Computed values

amorphous In-Ga-Zn oxide (In:Ga:Zn = 1:4:1), In atom (neighbours O at 2.09, 2.15, 2.16 and 2.25 Å; H at 1.83 Å; nearest metal Ga at 3.21 Å; 1.83 Å from the defect) at interstitial H (charge -1; as H on metal; nearest metals In at 1.8 Å, In at 3.0 Å, Ga at 3.1 Å, Ga at 3.2 Å and Ga at 3.2 Å) by r²SCAN (remark: not checked against measurements; a learned potential made the glass; usually not the lowest form at this charge; includes a lasting rearrangement of the glass; without the cell's charged background, about 0.2 eV higher per unit of positive charge; with the core hole its sign may differ) -> In 1s BE shift (initial state only) vs. mean In BE of the defect-free film -0.10 eV, In 1s binding energy shift in the initial-state approximation, relative to the same atom without the defect -0.31 eV
CCHCHC(O)CCHCHC adsorbed on the Pt (111) facet by r2SCAN+rVV10//rev-vdW-DF2 (remark: the same calculation in rev-vdW-DF2 missed its lab check) -> formation energy taking CH4(g), H2O(g) and H2(g) as reference states 10.28 eV
a-InGaZnO (In:Ga:Zn = 1:3:2), Ga atom (with a share of the trapped electrons; neighbours O at 1.84, 1.95 and 2.05 Å; nearest metal Zn at 2.45 Å; 1.38 Å from the defect) at an O vacancy (charge 0; the missing O was bonded to 1 Ga and 3 Zn; nearest metals Zn at 1.2 Å, Ga at 1.4 Å, Zn at 3.0 Å, Zn at 3.2 Å and Ga at 3.2 Å) by r²SCAN (remark: a learned potential made the glass; includes a lasting rearrangement of the glass) -> excess s-electron population in the atomic sphere over that of the same atom in the absence of the defect 0.14
aluminum nitride (AlN), W replacing Al, charge +2, spin 1/2, about Cs symmetry, nucleus: Al with 4 N at 1.86 to 1.94 Å, 3.08 Å from the atom with the most spin by HSE06 (remark: the isotropic part lacks core polarization) -> a_iso(²⁷Al) 39.3 MHz, ²⁷Al dipolar hyperfine coupling b (A_∥ = a_iso + 2b) 2.29 MHz